First-principles data

formula & space group & system & theory & result \\
\hline
BaAuSi & No. 187 & - & HSE06 & DOS near E$_F$ (about ±0.4 eV) 0.559 states/eV per atom \\
NbMoAs4 & P2/m & 1 + 1 superlattice & r2SCAN & cell volume per atom 18 Å3/atom \\
indium vanadate & No. 88 & - & sX-LDA & median energy of optical excitations 7.534 eV \\
AgPtB & P-6m2 & 2 + 2 superlattice & PBEsol & calculated band gap 0.0 eV \\